DFT results

## Nb(O2)F5 (space group No. 44)
r2SCAN+rVV10 results
Ps: 19.9 μC/cm²
switching energy barrier ΔE (upper limit): 8.9 meV atom⁻¹
upper bound on the polar well depth: 8.9 meV atom⁻¹
upper bound on the ideal switching field: 7.4 MV/cm
energy of the nonpolar reference structure relative to the polar phase: 8.9 meV atom⁻¹